DFT results

Q: What does DFT (PBE) give for a neutral vacancy on the Te sublattice (VTe) (next to 4 Cd) in Cd2 Mg1 Se1 Te2 (P3m1) (24-atom supercell, elemental reference states)?
A: The E_form is 2.35 eV.

Q: What does PET-OMat-S (machine-learned potential) give for a neutral In-on-As antisite (next to 3 Al and 1 In) in In3GaAlAs5 (Cm) (30-atom cell, from the pure elements)?
A: The E_form is 2.44 eV.

Q: What does DFT (PBEsol) give for a neutral S interstitial (S_i) in ordered CdS0.25Se0.75 (P3m1) (32-atom supercell, elemental reference states)?
A: The E_form is 1.22 eV.

Task: estimate the DFT (PBE) result for neutral antisite Cu on the Sc sublattice (CuSc) in Al1 Cu2 O4 Sc1 (P2/m) (32-atom supercell, elemental reference states) (remark: doubtful).
Answer: E_form 7.22 eV

Q: What does MACE-MPA-0 (machine-learned potential) give for neutral antisite Sb on the P sublattice (SbP) in In3 P2 Sb1 (I-4m2) (30-atom supercell, elemental reference states)?
A: The E_form is 0.29 eV.

Task: estimate the WC result for a neutral vacancy on the Mg sublattice (VMg) (site 2 of 3) in Cd1 Mg3 O6 Zn2 (P3m1) (36-atom supercell, elemental reference states) (remark: doubtful: it includes the strain energy of another functional's geometry).
Answer: E_form 8.73 eV

Task: estimate the DFT (PBEsol) result for a neutral Sc interstitial (Sc_i) in Al3 In2 N6 Sc1 (P3m1) (36-atom supercell, elemental reference states).
Answer: E_form 2.85 eV

Q: What does DFT (PBEsol) give for a neutral vacancy on the Mg sublattice (VMg) (next to 3 In and 9 Mg) in In1 Mg5 (P-62m) (magnesium-rich, 36 atoms/cell)?
A: The E_form is 0.51 eV.